thermal ALD of ScSi on Sc/Si-terminated ScSi(010) (axes c < a < b) from ScCp3, then SiCl4, then H2 (doses: 10 Pa for 2 s then 100 Pa for 10 s then 100 Pa for 10 s, with 5 s purges) was studied in a mean-field microkinetic model on RPBE//rev-vdW-DF2 (worse than guessing on published processes) (remark: this model missed its lab check; the model has no silicide that is richer in Si; the precursor already loosens a ligand as it lands; the model has no sink for the precursor's carbon, so any that stays limits growth; some by-products' volatility is assumed; saturation is unsure, as dense layers rebuild the surface; no growth of ScSi, with solid SiC favoured; that may be false, as this functional puts deposition too far uphill), where its net GPC (Sc, 200 °C) equals 0.00 atoms/nm².